DFT results

RPBE predicts that CuZn$_2$InSe$_4$ (102) [I$\bar{4}$2m, tetragonal] has a DFT (RPBE) adsorption energy for H* of 0.59 eV.
RPBE predicts that the (001) surface of HfPd12Sn3 [P4/mmm] has a DFT (RPBE) adsorption energy for H* of -0.29 eV, a DFT (RPBE) adsorption energy for S* of -1.50 eV and a RPBE adsorption energy of H relative to that of S of 1.22 eV.